At the PBEsol level, AlNbO4 (aluminum niobium oxide) (P2_1/c, monoclinic) shows a calculated band gap of 1.87 eV.